Computed values

transition-state theory on rev-vdW-DF2//r²SCAN+rVV10 gives the reaction MoO2Cl2 → MoO2Cl* + Cl* at a full inhibitor layer of butylphosphonic acid (bound by BuPO3H2 → PC4H10O3* + ½ H2; 5.6 per nm²), less one molecule per cell, on bare TiN(100) (1.78 nm² cell, gas at 10 Pa) (remark: not checked against measurements; the adsorbed precursor is ionized, so this holds only at about one per cell; the product can fall back, so it assumes a further step that takes 1 s; with estimated vibrations) a log10(net TOF / s⁻¹) at 250 °C, without competing reactions of -16.9, a log10(net TOF / s⁻¹) at 400 °C, without competing reactions of -16.3 and a log10(net TOF / s⁻¹) at 550 °C, without competing reactions of -15.9.

rev-vdW-DF2 gives S* on Cu(111) (2.0 S atoms per nm², energetically preferred site) a lowest of three vibrational eigenfrequencies with only the S atom free to move of 177 cm⁻¹, a second lowest of the three S normal-mode frequencies in a rigid host of 181 cm⁻¹ and a largest of the three sulfur vibration frequencies in the rigid-lattice approximation of 310 cm⁻¹.

RPBE//rev-vdW-DF2 gives ZrBr4 [P2/c] (remark: not checked against measurements; has imaginary modes) a harmonic formation enthalpy at 298 K relative to solid Zr and gaseous Br₂ at 1 bar of -1.386 eV per atom.

rev-vdW-DF2 predicts that the reaction H2O* + Cl* → HCl* + OH* on Si-terminated TaSi2(10-12) has a dTS(O-H), breaking bond of 1.38 Å, a d(H–Cl) at the transition state for the incipient bond of 1.45 Å, a rigid-slab imaginary frequency at the first-order saddle point, given as a positive number of 178 cm⁻¹, a transition-state net Bader charge of the adsorbate of -0.79 e and a ZPE(TS) − ZPE(reactant state) of -0.13 eV.

LAK with a full core hole on r²SCAN geometries predicts that an O atom (neighbours Ga at 1.83 Å (which has 4 O), Zn at 1.94 Å (4 O), Zn at 1.94 Å (5 O)) in amorphous mixed oxide of indium, gallium and zinc in the atomic proportions 1:1:2 (sample 4, generated by quenching, no defect introduced, smeared by 1 eV, energy axis anchored to the peak position measured for ZnO) (remark: such values missed their lab check; a learned potential made the glass) has an oxygen K-edge photoabsorption onset (defined by σ reaching 0.25 Mb) of 532.27 eV, a center of mass of the O K-edge XAS spectrum between 528 and 548 eV of 538.65 eV, a X-ray absorption peak energy Ep (O K edge, 1st of 4 peaks) of 534.0 eV, an absorption peak position E_peak at the O K edge (peak 2 of 4) of 535.7 eV, an O K-edge XANES peak position (peak 3 of 4) of 538.0 eV and an O K-edge XAS peak position (4th of 4 peaks) of 542.6 eV.

r²SCAN + Boltzmann transport predicts that epsilon-SnCu₃ [Pmmn, No. 59] (in the setting with a < b) (remark: this method missed its lab check) has a phonon-limited electrical resistivity along a at 295 K of 5.39 μΩ-cm, a phonon-limited electrical resistivity along b at 295 K of 6.17 μΩ-cm, a c-axis phonon-limited resistivity at 295 K of 6.88 μΩ-cm and a direction-averaged phonon-limited resistivity at 295 K of 6.09 μΩ-cm.

rev-vdW-DF2 predicts that WO₂I₂ adsorbed on Si-terminated t-WSi₂(112) (remark: the surface itself rearranges; some starts fell apart, so it may be short-lived) has a ΔE_ZPE,ads of 0.02 eV, a net Bader charge of the adsorbate of -1.93 e, a ΔΦ upon adsorption (1 adsorbate per 1.24 nm²) of 0.44 eV and an ω_max of the adsorbate (harmonic) of 657 cm⁻¹.

ωB97M-V//ωB97X-D3(BJ) predicts that the gas-phase dissociation Hthd⁺ → (CH3)3CCCHC(O)C(CH3)3 + OH⁺ (parent molecule: 2,2,6,6-tetramethyl-3,5-heptanedione (enol)) (remark: not checked against measurements) has an energy change on dissociation at 0 K of 9.84 eV.

rev-vdW-DF2 gives the elementary step cyclo[CH(O)CH₂CH₂CHCHCH₂CH₂CH]* + O* -> cyclo[CCH(O)CH₂CH₂CHCHCH₂CH₂]* + OH* on the Ir(111) surface (remark: not checked against measurements) a ΔEr (each adsorbed species calculated separately) of -0.27 eV.

PBEsol on r²SCAN geometries gives Al substituting for Ag at the unstable stacking fault for 1/6[112̄] slip on (111) in Ag [Fm3̄m, No. 225] (remark: not checked against measurements) a segregation energy at the site closest to the fault plane (negative = bound) of -0.013 eV and a minimum segregation energy among sites near the fault, negative if attractive of 0.003 eV.

r²SCAN+rVV10 gives an epitaxial Mg film lattice-matched in plane to the bare MgO(100) substrate (remark: this method missed its lab check on wetting) a formation energy per atom of monolayer 1 relative to the unstrained bulk metal (negative = wetting) of 0.46 eV, a layer 2 addition energy per atom, relative to the equilibrium bulk metal of 0.11 eV, a layer 3 addition energy per atom, relative to the equilibrium bulk metal of 0.07 eV, a difference in surface energy between the 1 ML-covered and clean substrate, film atoms referenced to the bulk metal of 0.83 J/m2 and a per-atom atomization energy of the first adsorbed monolayer, to free atoms and the bare substrate of 1.36 eV.

PBE0-D3(BJ)//ωB97X-D3(BJ) gives the gas-phase dissociative ionization e⁻ + Hguan → guan + H⁺ + 2 e⁻ (parent molecule: N,N'-diisopropyl-N'',N''-dimethylguanidine, guan: the neutral radical of the N,N'-diisopropyl-2-dimethylamidoguanidinato ligand) a reaction threshold energy from thermochemistry at 0 K of 17.62 eV.

LAK on r²SCAN geometries gives an In atom (bonded to 5 O; 2.87 Å from the defect) at an O vacancy holding two H (charge 0; as two H on metals; the missing O was bonded to 2 In and 2 Ga; nearest metals Ga at 1.7 Å, Ga at 2.2 Å, In at 2.4 Å, In at 2.4 Å and Zn at 3.6 Å) in amorphous In-Ga-Zn oxide (In:Ga:Zn = 4:2:3) (remark: such values missed their lab check, which had only other elements; a learned potential made the glass) a QCC C_Q for In-115 of -123 MHz.

RPBE//rev-vdW-DF2 gives the reaction (EtCp)* + O* → cyclo[C(CH2CH2)CHCHCHCH]* + OH* on Mo(110) an activation barrier from reactants adsorbed at infinite separation of 1.76 eV.

r2SCAN predicts that P42/nmc-phase ZrO₂ with 12.5% Y and 6.25% Ge cation substitution, compensated by vacancies on 3.12% of the O sites (fully relaxed, single Zr₂₆Y₄Ge₂O₆₂ SQS) (remark: not checked against measurements; the tetragonal cell is distorted, and is tetragonal only on average) has an orientationally averaged ε∞ of 4.85.

transition-state theory on optB88-vdW//r²SCAN+rVV10 predicts that MoO2Cl2 adsorbed on a full inhibitor layer of butanal (bound by butanal → C4H7O* + ½ H2; 4.0 per nm²), less one molecule per cell, on clean W(110) surface (supercell area of 1.48 nm²) (remark: not checked against measurements; with estimated vibrations) has an Arrhenius activation energy of molecular desorption at 400 °C of 3.62 eV, a log10(k_des/s⁻¹) for molecular desorption at 250 °C of -16.9, a log10(k_des/s⁻¹) for molecular desorption at 400 °C of -9.1 and a log10(k_des/s⁻¹) for molecular desorption at 550 °C of -4.2.

r2SCAN gives H_i in a melt-quenched a-InGaZnO₄ model, dT/dt = -270 K/ps during the quench (charge state -1, H bonded to two In atoms (1.85 and 1.93 Å), closest O 2.48 Å away from H) (remark: a learned potential made the glass; this method's wavenumbers just missed their lab check) a highest harmonic wavenumber of H of 1598 cm⁻¹ and a Bader charge of the hydrogen atom of -0.47 e.

r2SCAN gives an O atom (bonded to 2 In and 1 Zn; 3.54 Å from the defect) at an O vacancy (charge 0; the missing O was bonded to 2 In and 2 Zn; nearest metals Zn at 1.7 Å, In at 2.0 Å, Zn at 2.3 Å, In at 2.5 Å and In at 3.2 Å) in amorphous In-Ga-Zn oxide (In:Ga:Zn = 3:1:2) (remark: such values missed their lab check; a learned potential made the glass; it may ionize in a larger cell) a C_Q(¹⁷O) of 3.42 MHz and an asymmetry parameter of the nuclear quadrupole interaction of 0.55.

r²SCAN+rVV10 predicts that an unsupported 10-cation-layer HfO₂ (011) slab cleaved from the monoclinic P21/c phase (clean surface) (remark: not checked against measurements) has an interlayer spacing between cation layers 1 and 2 (numbered from the surface, averaged over both faces) of 1.255 Å, an interlayer spacing between cation layers 2 and 3 (numbered from the surface, averaged over both faces) of 2.271 Å, an interlayer spacing between cation layers 3 and 4 (numbered from the surface, averaged over both faces) of 1.481 Å, an interlayer spacing between cation layers 4 and 5 (numbered from the surface, averaged over both faces) of 2.161 Å and an interlayer spacing between cation layers 5 and 6 (numbered from the surface, averaged over both faces) of 1.508 Å.

rev-vdW-DF2 gives the β-Mo₂N(001) surface reaction MoNF₄(ad) + H(ad) → MoNF₃(ad) + HF(ad) (Mo/N termination) a dTS(Mo-F), breaking bond of 3.40 Å, a d(F–H) at the transition state for the incipient bond of 1.21 Å, a rigid-slab imaginary frequency at the first-order saddle point, given as a positive number of 998 cm⁻¹, a transition-state net Bader charge of the adsorbate of -1.65 e and a ZPE(TS) − ZPE(reactant state) of -0.07 eV.

r²SCAN on HSE06 geometries predicts that a Va_Hf center in zircon-type HfSiO₄ (charge -3, spin 1/2, about Cs symmetry, nucleus: Si with 4 O at 1.60 to 1.69 Å, 1.69 Å from the atom with the most spin) (remark: this charge is never the stable one) has a site spin magnetisation (Voronoi-cell integration) of -0.008 electrons.

rev-vdW-DF2 predicts that the reaction SiI2N(CH3)2* → N(CH3)2* + SiI2* on Si-terminated C49-TiSi2(021) (axes a < c < b) (remark: this method missed its lab check; the saddle has no imaginary mode on a rigid slab; further bonds break past the saddle) has a forward activation barrier from the adsorbed reactant of 0.40 eV.

r²SCAN+rVV10 predicts that the reaction GeH3CH3(g) → GeH2CH3* + H* (dissociative adsorption) at two neighbouring rebonded atoms at a step's foot (bare Si and bare Si) on otherwise H-saturated Si(001)(2×1) containing rebonded SB steps (surface supercell of 4.73 nm²) has an interatomic distance of the newly created Ge-Si bond in the reaction product of 2.38 Å and an interatomic distance of the newly created H-Si bond in the reaction product of 1.49 Å.

harmonic transition-state theory on RPBE//rev-vdW-DF2 predicts that the elementary step cyclo[C(CH₂CH₃)CH(O)CHCHCHCH]* + O* -> cyclo[C(CH₂CH₂)CH(O)CHCHCHCH]* + OH* on the Ru(101̄5) surface has a log10 of the forward rate constant in site⁻¹ s⁻¹ at 200 °C and unit coverages of -5.7, a log10 of the forward rate constant in site⁻¹ s⁻¹ at 300 °C and unit coverages of -2.6, a log10 of the forward rate constant in site⁻¹ s⁻¹ at 400 °C and unit coverages of -0.3 and a common logarithm of the rate constant of the back reaction in s⁻¹ per site, at 300 °C and unit coverages of -1.9.

ωB97M-V//ωB97X-D3(BJ) predicts that gaseous PH (name: phosphorus monohydride) has a P 3p component of the MO hosting the attached electron after geometry relaxation of the anion of 98 % and an rms radius of the added electron's orbital at the anion equilibrium geometry of 1.8 Å.

transition-state theory on optB88-vdW//r²SCAN+rVV10 gives the reaction N-H* + MoCl5 → N-MoCl4* + HCl at a full inhibitor layer of trichloro(propyl)silane (bound by Si(nPr)Cl3 + H* → SiC3H7Cl2* + HCl; 2.6 per nm²), less one molecule per cell, on amorphous Si₃N₄ film surface with NH₂ and NH site densities of 4.3 and 4.3 nm⁻², respectively (surface cell area 1.16 nm², p = 10 Pa) (remark: not checked against measurements; from a constrained structure, not a true saddle; its edge-sharing tetrahedra may be unusually reactive; one patch of a glass that a learned potential made; the separated products may be too high; the slab has a lower form; with estimated vibrations) a log10(net TOF / s⁻¹) at 250 °C, without competing reactions of -6.0, a log10(net TOF / s⁻¹) at 400 °C, without competing reactions of -5.1 and a log10(net TOF / s⁻¹) at 550 °C, without competing reactions of -4.6.

rev-vdW-DF2 gives an ordered monolayer of the amine C12H27N (R-NH2 → RNH2*, R = dodecyl) on bare Co(0001) surface (packing density 4.76 molecules/nm², 1 per supercell) (remark: this kind of calculation missed its lab check; such tilts were far too large) a polar angle of the tail axis measured from the substrate normal of 34 degrees.

r²SCAN with HSE06 band edges gives an Ir_Al center in CuAu-ordered AlGaAs₂ (atomically ordered alloy) a highest stable charge q of 2 e.

PBE0-D3(BJ)//ωB97X-D3(BJ) predicts that the splitting of a free GaHCl₂ molecule into neutral GaHCl and Cl fragments (remark: not checked against measurements) has a 0 K bond dissociation energy of 4.27 eV.

a collision-limit estimate on ωB97M-V//PBE0-D3(BJ) predicts that the gas-phase reaction SnH2I2 → SnHI2 + H (remark: not checked against measurements) has a log10(k∞,max/s⁻¹) at 200 °C of -14.7, a log10(k∞,max/s⁻¹) at 300 °C of -9.2 and a log10(k∞,max/s⁻¹) at 400 °C of -5.3.

PBE0-D3(BJ) predicts that the gas-phase reaction Sc(iPr-fmd)3 → Sc(iPr-fmd)2 + iPr-fmd (iPr-fmd: N,N'-diisopropylformamidinato) (remark: not checked against measurements) has a bond dissociation enthalpy (BDE) at 298 K of 461.3 kJ/mol and a reaction entropy at 298 K and 1 bar of 261 J/(mol K).

B2GP-PLYP-D3(BJ)//ωB97X-D3(BJ) predicts that the LuCl₂ + Cl⁺ + 2e⁻ channel in the electron ionization of gas-phase LuCl₃ (remark: not checked against measurements) has a reaction threshold energy from thermochemistry at 0 K of 18.01 eV.